Computed values

cubic BN (F-43m, No. 216), point defect Mo_B, +1 charge state with 2 unpaired e⁻; DFT (r2SCAN); Mo–N distance to the 4 nearest N neighbors 1.87 angstrom; force constant k of the Mo–N stretch (4 nearest N atoms) 26.3 eV/Å²
the aqueous cleavage of the Ge-O bond of GeF3-OSiH3 (a cluster model of SiGe's oxide) by HF, 3 further explicit waters, etchant at 1 mol/L, associative path; ωB97M-V/SMD//B3LYP-D4 (remark: this method missed its lab check); ΔE_elec of hydrogen-transfer TS4 relative to infinitely separated reactants -97.5 kJ/mol; electronic energy of the fourth intermediate (an adduct) with respect to the isolated reactants -98.6 kJ/mol; Eel(TS5, Ge–O cleavage) − Eel(separated reactants) -71.2 kJ/mol; Eel(product complex) − Eel(separated reactants) -119.6 kJ/mol